Computed values

wurtzite GaN (space group P63mc), K on Ga's site, charge -2, no free-carrier scattering, 1e20 defects/cm³ / HSE06 (partly with r2SCAN force constants) + T-matrix and Boltzmann transport (remark: the same calculation in r2SCAN missed its lab check on dopants that give free carriers) / mean phonon-defect scattering rate at 1 THz (mass perturbation only) 0.0082 ns⁻¹ / mean phonon-defect scattering rate at 1.5 THz (mass perturbation only) 0.041 ns⁻¹ / mean phonon-defect scattering rate at 2 THz (mass perturbation only) 0.13 ns⁻¹ / mean phonon-defect scattering rate at 3 THz (mass perturbation only) 0.69 ns⁻¹ / mean phonon-defect scattering rate at 4 THz (mass perturbation only) 2.7 ns⁻¹ / mean phonon-defect scattering rate at 6 THz (mass perturbation only) 23 ns⁻¹
In3AlAs4 (space group P-43m), Ti on Al's site, an ordered alloy, with the pure elements as reservoirs / r2SCAN+rVV10 with HSE06 band edges (remark: not checked against measurements) / defect formation enthalpy with the Fermi energy at midgap 0.30 eV / stable charge state q at midgap E$_F$ 1 e
wurtzite Al0.75Sc0.25N with Gd on 2.08% of the cation sites, stress-free, one quasi-random Al35Sc12GdN48 cell, single domain / r²SCAN (remark: not checked against measurements) / stiffness coefficient C11 321 GPa / stiffness coefficient C12 143 GPa / stiffness coefficient C13 126 GPa / stiffness coefficient C33 249 GPa / stiffness coefficient C44 101 GPa
one Kr atom on free-standing monolayer h-BN with a ten-atom hole (two fused rings) whose 8 rim atoms each carry one H, the relaxed defect's two sides differ, and one is called the upper, in its physisorption well on the upper side / r2SCAN+rVV10 / height above the sheet's mid-plane 2.36 Å / lateral distance from the defect center 0.62 Å / net atomic charge of Kr from Bader analysis 0.00 e / shortest distance between the guest Kr and the H atoms of the sheet 3.22 Å / shortest distance between the guest Kr and the N atoms of the sheet 3.71 Å / maximum displacement of the membrane atoms 0.29 Å
bond scission of adsorbed CH$_3$CN that gives CH$_2$CN* and H* on nickel (111) / rev-vdW-DF2 (remark: this method missed its lab check) / activation energy from the adsorbed reactant 0.94 eV / apparent activation energy relative to the gas-phase reactant -0.65 eV
monoclinic P21/c Hf$_{0.5}$Zr$_{0.5}$O$_2$ with 6.25% cation-site Sc doping and 1.56% of O sites vacant for charge compensation, +3% biaxial strain relative to the polar phase's (111) plane, lowest-energy orientation for this phase, one Hf$_{15}$Zr$_{15}$Sc$_2$O$_{63}$ SQS cell / r2SCAN+rVV10 / effective CN of Sc 6.1 / mean bond distance of Sc to its bonded neighbours 2.130 Å / effective CN of Hf 6.7 / mean bond distance of Hf to its bonded neighbours 2.127 Å / effective CN of Zr 6.6 / mean bond distance of Zr to its bonded neighbours 2.138 Å
gas-phase dissociative ionization e⁻ + Si(OH)2(OMe)2 → Si(OH)2(OMe)⁺ + OCH3 + 2 e⁻ / CCSD(T)//ωB97X-D3(BJ) (remark: not checked against measurements) / thermochemical threshold E$_{th}$(0 K) 11.86 eV
amorphous indium-zinc oxide (1:2 In:Zn), O atom (bonded to 1 In and 3 Zn; 3.73 Å from the defect) at interstitial H (charge -1; as H on metal; nearest metals Zn at 1.5 Å, In at 2.2 Å, Zn at 2.5 Å, In at 2.6 Å and Zn at 2.8 Å) / r²SCAN (remark: such values missed their lab check; a learned potential made the glass; usually not the lowest form at this charge; includes a lasting rearrangement of the glass) / nuclear quadrupole coupling constant C_Q of ¹⁷O -2.26 MHz / quadrupolar asymmetry 0.40
CH2CHCH adsorbed on Si/Ti-terminated C54-TiSi2(131) (axes a < b < c) / r2SCAN+rVV10//rev-vdW-DF2 (remark: the same calculation in rev-vdW-DF2 missed its lab check) / E$_{form}$ using CH$_4$ gas and H$_2$ gas as references 2.35 eV
Si-terminated IrSi(011) slab with Cu substituted at one Si site 4.5 Å below the surface, axis convention b < a < c / BEEF-vdW on rescaled rev-vdW-DF2 geometries (remark: the same calculation in rev-vdW-DF2 missed its lab check on pure metals) / E$_{sub}$ (Cu replacing Si, solid Cu and Si as references) 2.51 eV
P on Se's site beside a vacancy of Se in the same plane in free-standing monolayer 2H-WSe2 / HSE (remark: such sites, shapes and spins missed their lab check) / overall spin moment when the charge is +1 0.0 μ_B / nearest-neighbor P–W distance in charge state +1 2.38 Å / Bader charge of P for the defect in charge state +1 -0.59 e / overall spin moment when the charge is 0 1 μ_B / nearest-neighbor P–W distance in charge state 0 2.39 Å / Bader charge of P for the defect in charge state 0 -0.60 e
stack of α-In2Se3 (fourfold side down), α-In2Se3 (fourfold side up) and α-In2Se3 (fourfold side down) (bottom to top) in AbBcA CaBbC AbBcA stacking, registry given bottom first, anions in caps / rev-vdW-DF2 (remark: not checked against measurements) / valence-band maximum (VBM) vs. vacuum above the slab -6.430 eV / energy of the conduction band bottom with the top-side vacuum level set to zero -6.086 eV
tetragonal P42/nmc ZrO$_2$ with Y and Mo substituting 12.5% and 6.25% of the cations, respectively, σ = 0, single SQS configuration, Zr$_{26}$Y$_4$Mo$_2$O$_{64}$ / HSE (remark: the same calculation in r2SCAN+rVV10 missed its lab check; the tetragonal cell is distorted, and is tetragonal only on average) / average clamped static dielectric constant 35.3 / smallest eigenvalue of the static ε$_r$ tensor at zero strain change 23.2 / intermediate principal component of the static permittivity tensor (clamped) 37.3 / highest principal static relative permittivity at constant strain 45.4
one additional O atom incorporated in an amorphous Ta$_{50}$C$_{25}$N$_{25}$ matrix, average over structural realizations / r2SCAN on a learned potential's geometries (remark: a learned potential made the glass; too high, as those sites weren't relaxed in DFT) / median energy of its other sites above the most stable 2.93 eV
cleavage of surface-bound AlI into adsorbed Al and I atoms on the Al-terminated (110) facet of Al$_3$Ta / rev-vdW-DF2 (remark: this method missed its lab check; the saddle has no imaginary mode on a rigid slab) / apparent activation energy relative to the gas-phase reactant -1.58 eV
pristine tungsten (110) substrate, surface W atom (bonded to 10 W, and to Si and Cl of the adsorbate; 0.1 Å above the adsorbate-free surface's top heavy atom; one of 2 alike) beside reacted SiH2Cl2 (split into SiH2 (on W) and 2 × Cl (on W)), areal coverage of 0.88 per square nanometer / PBEsol ΔSCF on r2SCAN+rVV10 geometries (remark: its lab check passed, but had no case like this; other products may be lower) / E$_B$(W 4f7/2) (E$_F$ = 0, calibrated to one experimental line) 31.30 eV / W 4f7/2 BE shift from the substrate signal -0.09 eV
hexagonal GeO$_2$, V$_{\mathrm{Ge}}$ defect, charge -3, spin 1/2, about C1 symmetry, nucleus: Ge with 4 O at 1.73 to 1.74 Å, 4.46 Å from the atom with the most spin / HSE (remark: this charge is never the stable one; the isotropic part lacks core polarization) / ⁷³Ge hyperfine principal value A$_1$ (ordered by increasing magnitude) 0.79 MHz / principal HFCC A(⁷³Ge), intermediate in magnitude 0.83 MHz / germanium-73 hyperfine interaction along the principal axis of strongest coupling 0.91 MHz
the gas-phase reaction WCl5 + Si(NH2)4 → W(NHSi(NH2)3)Cl4 + HCl, second reactant: a molecular model of an amino group; surface modeled: silicon nitride / ωB97M-V//ωB97X-D3(BJ) (ωB97X-V for some structures) (remark: not checked against measurements; another of the model's groups binds in the highest saddle, which may lie too low; a far lower saddle may exist; strong spin-orbit coupling is left out) / transition-state enthalpy at 298 K (relative to the separated reactants, doublet path, step 1 of 2) -22.6 kJ/mol
amorphous multicomponent oxide with In, Ga and Zn cations in a mole ratio of 3:1:2, O atom (neighbours Zn at 1.99 Å (which has 4 O), In at 2.14 Å (5 O), In at 2.30 Å (5 O), In at 2.39 Å (4 O); 2.97 Å from the defect) at an O vacancy (charge 0; the missing O was bonded to 3 In and 1 Zn; nearest metals Zn at 1.5 Å, In at 2.0 Å, In at 2.4 Å, In at 2.7 Å and In at 3.4 Å) / r²SCAN (remark: such values missed their lab check; a learned potential made the glass; includes a lasting rearrangement of the glass) / nuclear quadrupole coupling constant C_Q of ¹⁷O 0.30 MHz / quadrupolar asymmetry 0.84
clean (111) surface of copper, reaction Ru(tmm)(CO)3 → Ru(tmm)(CO)2* + CO* (Ru(tmm)(CO)3 = tricarbonyl(trimethylenemethane)ruthenium) at a full inhibitor layer of butanethiol (bound by BuSH → C4H9S* + ½ H2; 6.1 per nm²), 1.48 nm² supercell / rev-vdW-DF2//r2SCAN+rVV10 (remark: not checked against measurements; a structure isn't fully relaxed; a surface atom is drawn up, over an unknown barrier; from a constrained structure, not a true saddle; the inhibitors move aside, over an unknown barrier) / energy of the transition state with respect to the separated reactants 3.90 eV / energy barrier with respect to the adsorbed state 4.17 eV / ΔE$_{TS}$ = E$_{TS}$(with inhibitor) − E$_{TS}$(without inhibitor), best site on each surface 3.97 eV
SiH$_3$OH(ads) on Mo(321) / detailed balance with unit sticking on r2SCAN+rVV10//rev-vdW-DF2 (remark: the same calculation in rev-vdW-DF2 missed its lab check on binding energies; some starts fell apart, so it may be short-lived) / log10(k$_{des}$/s⁻¹) at 200 °C -11.0 / log10(k$_{des}$/s⁻¹) at 300 °C -6.0 / log10(k$_{des}$/s⁻¹) at 400 °C -2.5
amorphous Si$_3$N$_4$ with 4.3 NH$_2$ and 4.3 NH per 100 Å² of surface, MoCl5 adsorbed on a full inhibitor layer of pinacolborane (bound by HBpin + H* → BC6H12O2* + H2; 1.7 per nm²), less one molecule per cell,, 1.16 nm² supercell / r2SCAN+rVV10 (remark: one patch of a glass that a learned potential made; the slab has a lower form) / nearest-neighbor distance from the molecule's Cl to surface H 2.38 Å / nearest-neighbor distance from the molecule's Mo to surface N 2.34 Å / height of the precursor Mo atom above the topmost heavy atom of the undisturbed layer -2.1 Å / net molecular charge in the adsorbed state (Bader partitioning) -0.43 e
(001)-oriented ferroelectric PbTiO$_3$ film (P4mm) sandwiched between short-circuited VN(001) electrodes, 17 cation planes thick, ending in TiO2, rock-salt VN strained to fit the film, abrupt single-domain model, planes counted from the interface that the polarization points away from / r2SCAN+rVV10 (remark: not checked against measurements; the electrode is strained by up to 5.3%) / out-of-plane polar displacement of cations relative to anions in cation layer 7 0.30 Å / out-of-plane polar displacement of cations relative to anions in cation layer 8 0.39 Å / out-of-plane polar displacement of cations relative to anions in cation layer 9 0.29 Å / out-of-plane polar displacement of cations relative to anions in cation layer 10 0.38 Å / out-of-plane polar displacement of cations relative to anions in cation layer 11 0.29 Å / out-of-plane polar displacement of cations relative to anions in cation layer 12 0.37 Å
surface step IrCl(CO)$_3$* + Al* → Ir(CO)$_3$* + AlCl* on the (111) face of iridium / harmonic transition-state theory on rev-vdW-DF2 (remark: this method missed its lab check on barriers) / 200 °C forward rate constant per site at unit coverages, log10(k/s⁻¹) 11.6 / 300 °C forward rate constant per site at unit coverages, log10(k/s⁻¹) 11.8 / 400 °C forward rate constant per site at unit coverages, log10(k/s⁻¹) 12.0 / log10 k$_b$ (s⁻¹ per site, unit coverages) at 300 °C 0.5
amorphous Ga-Zn oxide (Ga:Zn = 5:1), O atom (bonded to 3 Ga at 1.82 to 1.92 Å), defect-free, quenched sample 2 / LAK on r2SCAN geometries (remark: such values missed their lab check; a learned potential made the glass) / nuclear quadrupole coupling constant C_Q of ¹⁷O 4.00 MHz
gas-phase dissociative electron attachment e⁻ + CF3COMe → CF3⁻ + CH3CO, parent molecule: 1,1,1-trifluoroacetone / r2SCAN-D4//ωB97X-D3(BJ) (remark: not checked against measurements) / thermochemical threshold E$_{th}$(0 K) 1.81 eV
CH$_3$CHCH$_2$* on Co/Si-terminated CoSi(100) / detailed balance with unit sticking on rev-vdW-DF2 (remark: this method missed its lab check on binding energies) / log10(k$_{des}$/s⁻¹) at 200 °C 4.0 / log10(k$_{des}$/s⁻¹) at 300 °C 6.3 / log10(k$_{des}$/s⁻¹) at 400 °C 7.8
TiN (space group Fm$\bar{3}$m, #225), free-standing 0.64 nm thick (100) film, thickness 3 ML, temperature 300 K, current direction [011] / PBEsol on rescaled r2SCAN geometries (remark: not checked against measurements) / G$_{ball}$/W (ΔE$_F$ = -0.2 eV) 9.24 G₀/nm / G$_{ball}$/W (ΔE$_F$ = -0.1 eV) 9.59 G₀/nm / G$_{ball}$/W (ΔE$_F$ = +0.1 eV) 10.0 G₀/nm / G$_{ball}$/W (ΔE$_F$ = +0.2 eV) 10.3 G₀/nm
Ni(Me-AMD)2/SiH$_2$Cl$_2$ thermal ALD process for NiSi$_2$ on Si-terminated NiSi$_2$(111), doses: 10 Pa for 2 s then 100 Pa for 10 s, with 5 s purges, Me-amd: N,N'-dimethylacetamidinate / a mean-field microkinetic model on r2SCAN+rVV10//rev-vdW-DF2 (worse than guessing on published processes) (remark: this model missed its lab check; growth from the precursor alone may be false; the precursor already loosens a ligand as it lands; the model has no sink for the precursor's carbon, so any that stays limits growth; saturation is unsure, as dense layers rebuild the surface; unlimited, CVD-like growth from an endless supply of gas, off the film's composition, with solid C favoured) / net growth per cycle (GPC) of Ni at 400 °C 2.9 atoms/nm² / net growth per cycle (GPC) of Si at 400 °C 1.1 atoms/nm²
Pb$_2$ZrTiO$_6$ (space group R3m, #160), vanadium dopant on a Zr site / DD-RSH-CAM (remark: less sure for a partly filled d or f shell; a charge may not be stable; the carriers may be the host's own; this method missed its lab check) / ε(-2/-3) − E$_v$ 3.22 eV / E$_c$ − ε(-2/-3) 1.17 eV
amorphous SiO$_2$ with a surface OH concentration of 4.1 per nm², reaction O-H* + O-WF5* → (O)2WF4* + HF (later ligand exchange; following O-H* + WF6 → O-WF5* + HF; the grafted W is bonded to one O of the surface), 1.45 nm² surface cell / transition-state theory on ωB97M-V//r2SCAN+rVV10 (remark: r2SCAN+rVV10 missed its lab check on barriers; one patch of a glass that a learned potential made) / log₁₀ of the first-order rate constant for barrier crossing at 100 °C, in s⁻¹ -1.8 / log₁₀ of the first-order rate constant for barrier crossing at 200 °C, in s⁻¹ 0.8 / log₁₀ of the first-order rate constant for barrier crossing at 300 °C, in s⁻¹ 2.5 / log₁₀ of the first-order rate constant for barrier crossing at 400 °C, in s⁻¹ 3.6
reaction PbCl$_4$(g) + e⁻ → PbCl$_3$(g) + Cl⁻(g) / PBE0-D3(BJ)//ωB97X-D3(BJ) (remark: not checked against measurements) / thermochemical threshold E$_{th}$(0 K) -1.04 eV